Task: estimate the SevenNet-l3i5 (machine-learned potential) result for monoclinic W2Mo9 in #12.
Answer: lowest optical-branch frequency at the BZ center (negative for an imaginary mode) 54.19 cm^-1

Q: What does PBEsol give for TiSiO4 in P-421m?
A: The lowest optical-branch frequency at the BZ center (negative for an imaginary mode) is -30.27 cm^-1.

Q: What does PET-OMat-S (machine-learned potential) give for TaCo2Al5 in I4/mmm?
A: The lowest optical-branch frequency at the BZ center (negative for an imaginary mode) is 127.4 cm^-1.

Q: What does PET-OMat-S (machine-learned potential) give for TiPtPdAu in I-4m2?
A: The lowest optical-branch frequency at the BZ center (negative for an imaginary mode) is 119.5 cm^-1.

Q: What does SevenNet-l3i5 (machine-learned potential) give for tetragonal MgZr3Ti2 in #123?
A: The lowest optical-branch frequency at the BZ center (negative for an imaginary mode) is 51.19 cm^-1.

Task: estimate the SevenNet-l3i5 (machine-learned potential) result for tetragonal HfAsP in #129.
Answer: lowest optical-branch frequency at the BZ center (negative for an imaginary mode) -122.9 cm^-1

Q: What does LDA give for CaZnO2 in Pnma?
A: The lowest optical-branch frequency at the BZ center (negative for an imaginary mode) is 86.38 cm^-1.

Q: What does PBEsol give for Sr3In4Al2 in C2/m?
A: The lowest optical-branch frequency at the BZ center (negative for an imaginary mode) is 38.96 cm^-1.

Q: What does PBEsol give for monoclinic Y2Cr2CSi2 in #12?
A: The lowest optical-branch frequency at the BZ center (negative for an imaginary mode) is 156.9 cm^-1.

Task: estimate the PBEsol result for orthorhombic V3B3C in #63.
Answer: lowest optical-branch frequency at the BZ center (negative for an imaginary mode) 143.0 cm^-1

Task: estimate the PET-OMat-S (machine-learned potential) result for tetragonal W8Mo in #139.
Answer: lowest optical-branch frequency at the BZ center (negative for an imaginary mode) 117.1 cm^-1

Q: What does PBEsol give for Ni4ZnAl in C2/m?
A: The lowest optical-branch frequency at the BZ center (negative for an imaginary mode) is 101.2 cm^-1.

Q: What does PBEsol give for tetragonal RuNi4 in #87?
A: The lowest optical-branch frequency at the BZ center (negative for an imaginary mode) is 189.7 cm^-1.

Q: What does PBEsol give for orthorhombic CaSn4Se6 in #35?
A: The lowest optical-branch frequency at the BZ center (negative for an imaginary mode) is 14.52 cm^-1.

Q: What does PBEsol give for monoclinic Ba4Bi2S in #12?
A: The lowest optical-branch frequency at the BZ center (negative for an imaginary mode) is 39.18 cm^-1.

Task: estimate the PBEsol result for Hf3TaMn4 in P4/mmm.
Answer: lowest optical-branch frequency at the BZ center (negative for an imaginary mode) 55.36 cm^-1

Task: estimate the MACE-MPA-0 (machine-learned potential) result for orthorhombic Mg2La3Au3Sn in #38.
Answer: lowest optical-branch frequency at the BZ center (negative for an imaginary mode) 50.59 cm^-1

Task: estimate the PET-OMat-S (machine-learned potential) result for MoBiO4 in Pnc2.
Answer: lowest optical-branch frequency at the BZ center (negative for an imaginary mode) 55.48 cm^-1

Task: estimate the PBEsol result for hexagonal CrRh5 in #189.
Answer: lowest optical-branch frequency at the BZ center (negative for an imaginary mode) 158.0 cm^-1

Task: estimate the rev-vdW-DF2 result for monoclinic ordered In0.5Ga0.5S in #8 (remark: doubtful: it relaxed to a cell whose proportions differ from the given one's by over 8%).
Answer: lowest optical-branch frequency at the BZ center (negative for an imaginary mode) 78.43 cm^-1

Task: estimate the PBEsol result for PdNi5 in P-6m2.
Answer: lowest optical-branch frequency at the BZ center (negative for an imaginary mode) 60.21 cm^-1

Q: What does MACE-MPA-0 (machine-learned potential) give for ZrNbRuC in P-6m2?
A: The lowest optical-branch frequency at the BZ center (negative for an imaginary mode) is 46.44 cm^-1.

Q: What does SevenNet-0 (machine-learned potential) give for orthorhombic Au8Ag3In2 in #65?
A: The lowest optical-branch frequency at the BZ center (negative for an imaginary mode) is 33.10 cm^-1.

Q: What does PBEsol give for tetragonal Ti5Ru4Ga in #123?
A: The lowest optical-branch frequency at the BZ center (negative for an imaginary mode) is 72.96 cm^-1.